Simulation summary

formula & space group & case & theory & remark & result \\
\hline
TiGaSi & Cmcm & (010) surface & the study of adsorption in HSE06+D4 (starting from r²SCAN's structures) & - & ΔE_ads of Cl (HSE06-D4) -2.02 eV; E_ads of OH (HSE06+D4) -1.41 eV; HSE06+D4 adsorption energy difference ΔE_Cl* − ΔE_OH* -0.606 eV \\
Ti3Nb2Mo & P21/m & (10-1) surface & the study of adsorption in HSE06+D4 (starting from r²SCAN's structures) & - & ΔE_ads of Cl (HSE06-D4) -2.96 eV \\
Mg2Ga & P-62c, #190 & (11-22) surface plane & the study of adsorption in HSE06+D4 (starting from r²SCAN's structures) & - & ΔE_ads of Cl (HSE06-D4) -2.49 eV \\
FeAl3Si2 & Pbcn, #60 & (110) surface plane & the study of adsorption in HSE06+D4 (starting from r²SCAN's structures) & on one of two sides that nearly tie & ΔE_ads of Cl (HSE06-D4) -1.90 eV \\
LiMg6Ga & Amm2, #38 & (001) surface plane & the study of adsorption in HSE06+D4 (starting from r²SCAN's structures) & - & ΔE_ads of Cl (HSE06-D4) -2.107 eV \\
ScTi2N3 & P-3m1, #164 & (01-12) surface plane & the study of adsorption in HSE06+D4 (starting from r²SCAN's structures) & - & ΔE_ads of Cl (HSE06-D4) -1.988 eV \\
Rh2HfSn & I4/mmm, #139 & (112) surface plane & the study of adsorption in HSE06+D4 (starting from r²SCAN's structures) & - & ΔE_ads of Cl (HSE06-D4) -2.01 eV; E_ads of CO (HSE06+D4) -1.61 eV; HSE06+D4 adsorption energy difference ΔE_Cl* − ΔE_CO* -0.40 eV \\
ZrMo2Al4 & I4/mmm, #139 & (101) surface plane, slab: large & the study of adsorption in HSE06+D4 (starting from r²SCAN's structures) & - & ΔE_ads of Cl (HSE06-D4) -1.457 eV \\
La2Al17 & R-3m, #166 & (10-11) surface plane & the study of adsorption in HSE06+D4 (starting from r²SCAN's structures) & - & ΔE_ads of Cl (HSE06-D4) -1.84 eV \\
La2C2Se & C2/c, #15 & (101) surface plane, slab: large & the study of adsorption in HSE06+D4 (starting from r²SCAN's structures) & - & ΔE_ads of Cl (HSE06-D4) -2.35 eV \\
Mg4NiPb & P4/nbm, #125 & (110) surface plane & the study of adsorption in HSE06+D4 (starting from r²SCAN's structures) & - & ΔE_ads of Cl (HSE06-D4) -2.20 eV; E_ads of OH (HSE06+D4) -1.84 eV; HSE06+D4 adsorption energy difference ΔE_Cl* − ΔE_OH* -0.363 eV \\
Ni5B2 & C2/c & (11-1) surface & the study of adsorption in HSE06+D4 (starting from r²SCAN's structures) & - & ΔE_ads of Cl (HSE06-D4) -1.77 eV \\
Rh2HfGa & I4/mmm, #139 & (112) surface plane & the study of adsorption in HSE06+D4 (starting from r²SCAN's structures) & - & ΔE_ads of Cl (HSE06-D4) -1.97 eV; E_ads of CO (HSE06+D4) -1.76 eV; HSE06+D4 adsorption energy difference ΔE_Cl* − ΔE_CO* -0.21 eV \\
Cr3Ni5 & Cmmm, #65 & (221) surface plane & the study of adsorption in HSE06+D4 (starting from r²SCAN's structures) & - & ΔE_ads of Cl (HSE06-D4) -2.13 eV \\
Ti2IrGa3 & P63/mmc & (0001) surface & the study of adsorption in HSE06+D4 (starting from r²SCAN's structures) & - & ΔE_ads of Cl (HSE06-D4) -2.28 eV \\